DFT results

1. bare AlN(10-10) surface, surface N atom (bonded to 4 Al; 0.1 Å below the adsorbate-free surface's top heavy atom; one of 2 alike) beside reacted hexafluorobutadiene (split into 3 × F (on Al) and C4F3 (on Al and N)), at a coverage of 1.08/nm²: r2SCAN+rVV10 (remark: other products may be lower) N-Al bond length (min) 1.84 Å, longest N–Al bond length 1.93 Å